{"compound": "otherwise clean (101̄0)-oriented GaN surface", "system": "reaction NH2* + H* → NH* + H2(g) (elimination from an adsorbed fragment; the group's H leaves with the other site's H, and its N atom bonds to that site) at two bonded surface atoms (Ga-NH2 and N-H), 1.32 nm² cell", "method": "r2SCAN+rVV10", "d_N-N (new bond, final state) [Å]": 1.54}